First-principles data

Cr2SbTe in P-6m2 | HSE | net magnetization 1.75 μB per atom
VW2MoS8 in P-6m2 | LDA | net magnetization 0.00 μB per atom
orthorhombic NiZnVO4 in Cmcm | PBE+U | net magnetization 0.00 μB per atom
cubic Ni4N in Pm-3m | GGA-PBE | net magnetization 0.36 μB per atom